Q: What does r2SCAN+U+rVV10 give for monoclinic CoBr2·6H2O (C2/m, #12)?
A: The gap slope with pressure is 13.8 meV/GPa, the theoretical gap slope with log volume is -0.29 eV, the theoretical least direct gap slope with log volume is -0.29 eV, the log moment slope with log volume is 0.00 and the hydrostatic bulk modulus is 20.8 GPa.

Q: What does r2SCAN meta-GGA give for tetragonal CuRhTa2 (P4mm, #99)?
A: The field gradient Vzz (Rh) is -8.86 ×10²¹ V/m², the field gradient's asymmetry (Rh) is 0.00, the field gradient Vzz (Cu) is -0.75 ×10²¹ V/m², the field gradient's asymmetry (Cu) is 0.00, the quadrupole coupling size (Cu) is 3.97 MHz and the highest NQR line (Cu) is 1.99 MHz.